Ru(0001)-(2×2) with 0.25 ML of O in hcp sites, intact adsorbed CH2F2, θ = 0.99 nm⁻² | r2SCAN on r2SCAN+rVV10 geometries | work function (WF) of the surface with the adsorbed species: 5.06 eV
pristine tantalum (110) substrate, adsorbed product of the step SiH4 → SiH3* + H*, θ = 0.81 nm⁻² | r2SCAN on r2SCAN+rVV10 geometries (remark: the product may have lower forms) | work function (WF) of the surface with the adsorbed species: 4.77 eV
pristine copper (111) substrate, intact adsorbed CF2, θ = 1.14 nm⁻² | r2SCAN on r2SCAN+rVV10 geometries | work function (WF) of the surface with the adsorbed species: 5.00 eV
pristine molybdenum (110) substrate, intact adsorbed Mo(NtBu)2(NMe2)2, θ = 0.65 nm⁻² | r2SCAN on r2SCAN+rVV10 geometries (remark: at best metastable, as a reacted form is lower) | work function (WF) of the surface with the adsorbed species: 3.18 eV